DFT results

formula & symmetry & case & method & remark & result \\
\hline
MoF5* dissociation to MoF4* + F* over F-precovered (14.5 nm⁻²), Si-terminated tetragonal MoSi2(112) & - & supercell area of 1.24 nm² & RPBE//rev-vdW-DF2 & the layer has a lower arrangement that the search missed; the surface itself rearranges; counts from the reactant's rearranged layer; the top may be too high, as its layer is in a higher form than the reactant's; may include a further rebuilding of the surface & energy of the transition state relative to the gas-phase reactant 3.22 eV \\
α-cristobalite SiO2(101) with 4.9 single silanols per nm² & - & band of the C-H stretch of CH bonded to two O (one mode per cell) at the reacting site after the step O-HfCl3* + HCOOH → O-HfCl2(O2CH)* + HCl (earlier: HfCl4 binds at O-H and loses Cl as HCl), 1.6 nm² cell & rev-vdW-DF2 & such values missed their lab check in r2SCAN+rVV10; the product may have lower forms & harmonic wavenumber 2987 cm-1 \\
an extra O atom in amorphous TaB2 & - & in one cell, at the most stable site, with nearby atoms B 1.48, Ta 2.08, Ta 2.14, Ta 2.19 Å away, without zero-point energy & r²SCAN & not checked against measurements; a learned potential made the glass & solution energy at the most stable site (per atom, from triplet O2 gas) -2.70 eV \\
hafnium silicate & I41/amd & P–Ti defect pair (P_{Si}–Ti_{Hf}), charge 0, spin 1/2, about C2v symmetry, nucleus: O with 1 P at 1.52 Å, 1 Hf at 2.16 Å and 1 Ti at 2.62 Å, 2.62 Å from the atom with the most spin, mean of 2 alike & r²SCAN on HSE06 geometries & in a test radical the isotropic part was over 25% off the all-electron value & isotropic ¹⁷O hyperfine coupling a -15.2 MHz; axial ¹⁷O hyperfine coupling b (A∥ = a + 2b) -1.36 MHz \\
HCOOH* → HCO* + OH* on CO/Ir(111) (CO precoverage = 7.8 nm⁻²) & - & supercell area of 1.03 nm² & optB88-vdW//rev-vdW-DF2 & the same calculation in rev-vdW-DF2 missed its lab check on clean surfaces' barriers; the layer rearranges into a higher form than its reference, and a lower one may exist & activation barrier from the adsorbed reactant 0.70 eV; reverse activation barrier from the separately adsorbed products 0.23 eV; energy of the transition state less that on the clean surface, both relative to the gas 0.51 eV \\
In-Ga-O in the amorphous phase (In:Ga at. ratio 1:5) & - & O atom (neighbours Ga at 1.86 Å (which has 4 O), Ga at 1.87 Å (4 O), Ga at 1.94 Å (5 O)), defect-free quenched configuration #3, spectral broadening 1 eV, measured ZnO peak used as the energy calibration standard & r²SCAN with a full core hole & such values missed their lab check; a learned potential made the glass & onset of the O K-edge absorption (where the cross-section reaches 0.25 Mb) 532.79 eV; centroid of the O K-edge absorption (over 528 to 548 eV) 538.73 eV; peak energy of the O K-edge absorption (1st of 3 peaks) 534.5 eV; peak energy of the O K-edge absorption (2nd of 3 peaks) 536.3 eV; peak energy of the O K-edge absorption (3rd of 3 peaks) 538.2 eV \\
H2O2-induced oxidation in water of the Si–Ge linkage in a Si(GeH3)(OH)2–GeH3 cluster representing SiGe & - & 6 extra explicit H2O, [etchant] = 1 M, multistep oxidation pathway & ωB97M-V/C-PCM//B3LYP-D4 & this method missed its lab check; the change with temperature is unreliable; ωB97M-V's barriers for Ge and SiGe are far above those from measured etch rates & log10 of the Eyring rate per bond in s⁻¹ (80 °C, 1 mol/L of etchant) -2.3 \\
T-phase (P4mm) PbTiO3 (001) layer between two grounded Rh (001) contacts & - & 16 cation layers, TiO2 below, PbO above, fcc Rh lattice-matched to the film, abrupt interfaces, monodomain, polarization oriented away from the top interface & PBEsol on r²SCAN+rVV10 geometries & not checked against measurements; carriers spilled into the film in r2SCAN+rVV10, so barriers and fields reflect a pinned band edge, not the interface & out-of-plane electric field in the film (negative if it opposes the polarization) -3.8 MV/cm \\
clean rutile SnO2(110) slab & - & ordered monolayer of the phosphonic acid C11H23O3P (R-PO(OH)2 → RPO3H* + H*, R = undec-10-enyl, H* on a surface anion) & r²SCAN+rVV10 on rev-vdW-DF2 geometries & this kind of calculation missed its lab check; sensitive to the slab's thickness; at one density or more, not every molecule is bonded to the surface; at one density or more, protons moved, so the layer isn't quite the equation's product; at one density or more, a proton has passed between the heads, so the equation gives their average form & packing density with the lowest energy per molecule (out of 2.33, 3.11 and 4.66) 2.33 molecules/nm² \\
alpha-alumina & R-3c & C–Zn defect pair (C_{O}–Zn_{Al}), charge -1, spin 1, about C1 symmetry, nucleus: C with 3 Al at 1.91 to 2.07 Å and 1 Zn at 2.14 Å, part of the defect and with the most spin & DD-PBE0 on HSE06 geometries & - & isotropic ¹³C hyperfine coupling a 23.3 MHz; axial ¹³C hyperfine coupling b (A∥ = a + 2b) -34.5 MHz; net spin on the atom (in its Voronoi cell) 1.433 electrons \\
InAlP2 (P-4m2) with 6.25% of the P sites occupied by C (1.4×10²¹ cm⁻³) & - & ordered alloy, neutral dopants in a periodic supercell, undoped r2SCAN lattice parameters, without SOC & HSE06 on r²SCAN geometries & not checked against measurements & dopant scattering potential for holes (rms matrix element times cell volume, between states 0.78 Å⁻¹ apart and 0.21 eV from the band edge) 6 eV Å³ \\
amorphous sp²-bonded BN & - & reaction B-N + H2 → B-H + H-N of one molecule with one B-N bond, at one 1.51 Å bond picked for a low transition state and for a low product, with the attacked B bonded to 3 N, and the leaving N to 3 B at angles of 105° and 135° to the bond, at the transition state & r²SCAN+rVV10 & the glass is a bond-switching model & Bader charge of the molecule's attacking H -0.36 e; Bader charge of the transferred H 0.22 e \\